First-principles data

[HSE06 hybrid DFT] Al6As5Sb [No. 21], neutral arsenic antisite on the aluminum site (next to 3 As and 1 Sb), 24-atom cell: theoretical gap between filled and empty levels = 0.147 eV
[TM] NbTaTi2N4 [No. 139], carbon-for-nitrogen substitution (next to 1 Nb, 1 Ta and 4 Ti), 1 in 20 (remark: doubtful: it includes the strain energy of another functional's geometry): substitution energy = 1.06 eV
[HSE06 hybrid DFT] (100)-oriented SnInRh2 surface [No. 139], 8.7 Å film: density of states within about 0.2 eV of the Fermi level = 0.372 states/eV per atom
[DFT (PBEsol)] SnSc3 [No. 221]: volume = 22.0 Å³ per atom
[HSE12s] ScPdAu4 [C2/m], (010) surface, 12.9 Å film: work function = 4.70 eV
[HISS] Ga2Al2NP3 [R3m], (11-20) surface, 3.7 Å film (remark: doubtful: it includes the strain energy of another functional's geometry): surface energy = 0.48 J/m²
[WC] Ni10ScLa [No. 47], neutral carbon interstitial, 24-atom cell: density of states within about 0.4 eV of the Fermi level = 1.169 states/eV per atom, spin polarisation near the Fermi level = -11.53 %, net spin moment of the cell = 2.224 μB, largest spin moment on one atom = 0.193 μB
[HSE12s] AlIr4, (100) surface slab, about 9 Å thick ({310} on the underlying cubic axes), with Co for the outermost Ir: density of states within about 0.2 eV of the Fermi level = 0.393 states/eV per atom, spin polarisation near the Fermi level = 13.71 %, largest spin moment on one atom = 2.556 μB
[HSE06 hybrid DFT] Pd2Pt5Ni3Ru2 [No. 44] (remark: doubtful: the cells may be in different spin or electronic states, so their differences needn't come from the stated change): density of states within about 0.4 eV of the Fermi level = 0.570 states/eV per atom
[PET-OMat-S (machine-learned potential)] (10-11)-oriented W3V2Ti2 surface [No. 166], 7.5 Å film: surface energy = 2.51 J/m²
[PET-MAD-S 1.6 (machine-learned potential)] Mg2Y6C [C2/m] (remark: doubtful): volume = 27.4 Å³ per atom
[DFT (PBEsol)] Hg5SeTe4 [I-4], (100) surface, 5.1 Å film: ionization potential = 5.15 eV